Calculated properties

With PET-MAD, by classical dynamics, we obtain for BaCu$_{4}$Se$_{3}$ [Cmcm, orthorhombic] (element: Cu, temperature: 600, vacancies: 0) a log10 of the Cu tracer diffusivity (or its upper bound) at 600 K in the defect-free crystal from universal MLIP molecular dynamics of -5.56 cm²/s and a universal-potential MD activation energy Q for copper diffusion in the ideal crystal of 0.25 eV.